Computed values

compound; symmetry; functional; result
Al9Co4Er11; No. 65; r2SCAN; volume 20.7 Å³ per atom
Fm-3m ThSe(100) on P21/c Pb2O3(10-1); -; r2SCAN+rVV10; "shortest distance across 1.99 Å; interface dipole -1.64 eV"